Computed values

compound; symmetry; functional; remark; result
V2Fe; P-3m1; DFT (r2SCAN); -; "elastic stiffness C11 222 GPa; elastic stiffness C12 63.2 GPa; elastic stiffness C13 65.5 GPa; elastic stiffness C33 215 GPa; elastic stiffness C44 83.5 GPa; elastic stiffness C14 9.0 GPa"
RhF4; Fdd2; DFT (r2SCAN); -; "Rh 4d PDOS per atom integrated over occupied states 6.7; normalized first moment of the occupied Rh 4d projected density of states about the VBM -3.41 eV; F 2p PDOS per atom integrated over occupied states 5.4; normalized first moment of the occupied F 2p projected density of states about the VBM -4.06 eV"
Nb4Cr5MnFe2; Amm2; DFT (r2SCAN); -; computed band gap Eg 0.00 eV
BiCrI6; C2; r²SCAN+U+rVV10; -; electron band mass 1.80 m_0
KPdF5; C2/c; DFT (r2SCAN); -; "m* of holes at 7° from the normal to (100) 17 m_0; hole mass 7° off the c-axis 26 m_0; mh* along b 30 m_0"
VMoO5; P4/n; r²SCAN+U+rVV10 shifted to the HSE06 gap; -; "index of refraction at 589 nm for light polarized perpendicular to the c-axis 2.27; n (E ∥ c, λ = 589 nm) 2.33"
HfAuZn; P63/mmc; DFT (r2SCAN); -; N(EF) with SOC 0.39 per eV per atom
Cu6TiNbTe8; P-4m2; r²SCAN+rVV10; -; "average QTAIM charge of Cu 0.13 e; average QTAIM charge of Ti 1.46 e; average QTAIM charge of Nb 1.28 e; average QTAIM charge of Te -0.44 e"
RuSb2Te; Immm; r²SCAN+rVV10; -; ρλ product along the least favorable axis 353 ×10⁻¹⁶ Ω m²
Sc6Ag5; Immm; DFT (r2SCAN); -; nearest-neighbour bond length d(Sc–Ag) 2.88 Å
Zr2NbGe6; C222; DFT (r2SCAN); metallic, and in good metals electrons carry most of the heat; "K/G 1.29; longitudinal speed of sound 5.94 km/s; transverse speed of sound 3.66 km/s; average elastic wave velocity vm 4.04 km/s; characteristic Debye temperature Θ 464 K; κ_min 1.1 W m-1 K-1"
NdRh3Si2; Imma; DFT (r2SCAN); -; "ħω_p 2.86 eV; r.m.s. Fermi speed 5.69 ×10⁵ m/s; λ × ρ0 36.0 ×10⁻¹⁶ Ω m²; smallest principal plasma frequency 2.18 eV; maximum plasma frequency 3.80 eV; electrical resistivity times electron mean free path (ρ·λ) for transport along the best axis 22.5 ×10⁻¹⁶ Ω m²"
Mg2TaPd8; C2/m; DFT (r2SCAN); -; "Ta 5d PDOS per atom integrated over occupied states 3.6; centroid of the occupied Ta 5d PDOS (EF = 0) -3.36 eV; Pd 4d PDOS per atom integrated over occupied states 9.4; centroid of the occupied Pd 4d PDOS (EF = 0) -3.01 eV"
Ni15O16; R-3m; r²SCAN+U; -; "conduction-band effective mass parallel to the ab plane 2.8 m_0; electron effective mass along c 6.1 m_0"
MgMn4P2; Cmmm; DFT (r2SCAN); -; "optical dielectric constant (real part, 633 nm) 6.2; ε2 at 633 nm 20"
Nb2Fe3Sn; P63/mmc; DFT (r2SCAN); -; "mean Bader atomic volume of niobium 16.1 Å^3; mean Bader atomic volume of iron 13.4 Å^3; mean Bader atomic volume of tin 18.9 Å^3"
Zr6GaC4; Cmcm; DFT (r2SCAN); -; compression modulus 175 GPa
Mg2HfAl5; I4/mmm; DFT (r2SCAN); -; "mean Bader atomic volume of magnesium 6.7 Å^3; mean Bader atomic volume of hafnium 17.2 Å^3; mean Bader atomic volume of aluminum 22.2 Å^3"
Sr4Nb3O10; I4/mmm; DFT (r2SCAN); -; "mean Bader atomic volume of strontium 16.8 Å^3; mean Bader atomic volume of niobium 9.7 Å^3; mean Bader atomic volume of oxygen 13.8 Å^3"
YSc2AgO; P4/mmm; DFT (r2SCAN); -; "optical dielectric constant (real part, 633 nm) 2.3; ε2 at 633 nm 15"
PbZrO4; I41/a; r²SCAN shifted to the HSE06 gap; -; "photon energy at which the direct absorption coefficient reaches 1 μm⁻¹ 3.00 eV; computed E_onset − Eg 0.03 eV; photon energy at which the direct absorption coefficient reaches 10 μm⁻¹ 3.71 eV; α at 589 nm (direct transitions only) 0.00 per μm; maximum theoretical PV efficiency for a 0.5-micrometer-thick absorber (direct absorption only) 4.3 %"
RbIn(SO4)2; C2/m; DFT (r2SCAN); -; volume 15.4 Å³ per atom
YRuGa2; Pnma; DFT (r2SCAN); -; "Ga 4p PDOS per atom integrated over occupied states 2.1; centroid of the occupied Ga 4p PDOS (EF = 0) -3.22 eV"
Ca7Mg2N6; C2/m; DFT (r2SCAN); -; "N 2p PDOS per atom integrated over occupied states 4.9; normalized first moment of the occupied N 2p projected density of states about the VBM -0.87 eV"
CsRbGeTe2Se; C2/m; r²SCAN+rVV10; -; "distance to the convex hull 19 meV per atom; atomization energy per atom 3.09 eV/atom; volumetric mass density 4.29 g cm⁻³; formation energy with SOC -0.862 eV/atom"
NaBa3NbO6; R-3c; DFT (r2SCAN); -; "modulus of elasticity in shear 43.2 GPa; modulus of elasticity 112 GPa; Poisson's ratio ν 0.30; volumetric mass density 5.68 g cm⁻³; bulk modulus 92.1 GPa; universal elastic anisotropy index 0.16"
K2FeCl2F2; C2/m; r²SCAN+U; -; volume 20.9 Å³ per atom
C3H7Br2NO2Pb; P21/c; DFT (r2SCAN); -; r2SCAN gap without SOC 2.81 eV
SrCu4Sb2; R-3m; DFT (r2SCAN); -; "imaginary part of the dielectric constant due to interband transitions at 0.5 eV 9.6; imaginary part of the dielectric constant due to interband transitions at 0.75 eV 11; imaginary part of the dielectric constant due to interband transitions at 1 eV 7.7; imaginary part of the dielectric constant due to interband transitions at 1.25 eV 7.0; imaginary part of the dielectric constant due to interband transitions at 1.5 eV 11; imaginary part of the dielectric constant due to interband transitions at 2 eV 17"
Cs3Lu2Cl9; R-3c; r²SCAN+rVV10; -; "modulus of elasticity in shear 9.8 GPa; modulus of elasticity 24.8 GPa; Poisson's ratio ν 0.27; volumetric mass density 4.16 g cm⁻³; bulk modulus 18.1 GPa; universal elastic anisotropy index 0.18"
Y2Rh2In; C2/c; DFT (r2SCAN); metallic, and in good metals electrons carry most of the heat; "K/G 3.34; longitudinal speed of sound 4.30 km/s; transverse speed of sound 1.99 km/s; average elastic wave velocity vm 2.24 km/s; characteristic Debye temperature Θ 241 K; κ_min 0.60 W m-1 K-1"
SrPt2Sb2; P4/nmm; DFT (r2SCAN); -; ρλ product along the least favorable axis 41.3 ×10⁻¹⁶ Ω m²